Computed values

HSE06@PBE run on Be2ZnCd3Se6 [P1] finished: calculated minimum direct band gap = 2.266 eV
DFT (PBE) run on hexagonal GaInO₃, -1.5% uniaxial strain along [0001] finished: calculated minimum direct band gap = 1.446 eV; vs measured: unstrained GaInO3 (β-Ga2O3 type, C2/m): band gap = 3.3 eV (approximate)